Calculated properties

r2SCAN+rVV10 predicts that LiGdHg22Cd8S32 (P-42m, no. 111) has a formation enthalpy of -0.44 eV per atom.
r2SCAN+rVV10 gives Li2PaBr6 (P-31m, no. 162) a density of 4.77 g/cm3, a decomposition energy ΔE_d (compound minus competing phases) of 22 meV/atom and an atomization energy per atom of 3.81 eV per atom.